Simulation summary

Compound & Symmetry & Functional & Result \\
\hline
Yb3Cu6Sn5 & Immm & r²SCAN & 400–700 nm absorption cross section per volume of a sphere in water in the small-particle limit 16 μm²/μm³; 700–1350 nm absorption cross section per volume of a sphere in water in the small-particle limit 5.6 μm²/μm³ \\
CsCaPuF6 & Imma & r2SCAN+U & on-site magnetic moment m_Pu 4.38 Bohr magnetons \\